Formula, Space group, Functional, Result
orthorhombic Yb3Ga8, "Immm, No. 71", r2SCAN, ρ 8.05 g cm⁻³
trigonal Nb3Br7Cl, "P3m1, No. 156", r²SCAN+rVV10, Cl NQCC (absolute value) 3.25 MHz; highest pure quadrupole resonance frequency of chlorine 1.63 MHz
orthorhombic V12Zn3Si, "Pmmm, No. 47", r2SCAN, NN V–V separation 2.32 Å; distance between the nearest vanadium and silicon atoms 2.60 Å; distance between the nearest vanadium and zinc atoms 2.64 Å
AgS, Cmcm, r2SCAN, Bader volume averaged over Ag sites 21.1 Å³; Bader volume averaged over S sites 22.8 Å³
orthorhombic ScAgInSn, "Pmmm, No. 47", r2SCAN, absorption cross section per unit volume of a small sphere in water from 400 to 700 nm 15 μm²/μm³; absorption cross section per unit volume of a small sphere in water from 700 to 1350 nm 4.4 μm²/μm³
yttrium iron garnet (Y3Fe5O12), -, r²SCAN+U shifted to the HSE06 gap, direct absorption onset at α = 10 μm⁻¹ 4.14 eV; α_dir(589 nm) 0.00 per μm; theoretical maximum power conversion efficiency of a 0.5 μm thick solar cell from direct absorption 0.1 %
orthorhombic Ru2GeAs, "Pmc21, No. 26", r2SCAN, absorptive part of the interband relative permittivity at 0.5 eV 10; absorptive part of the interband relative permittivity at 0.75 eV 17; absorptive part of the interband relative permittivity at 1 eV 18; absorptive part of the interband relative permittivity at 1.25 eV 17; absorptive part of the interband relative permittivity at 1.5 eV 16; absorptive part of the interband relative permittivity at 2 eV 20
monoclinic NaGaNpO5, "C2/c, No. 15", HSE06, calculated band gap 3.66 eV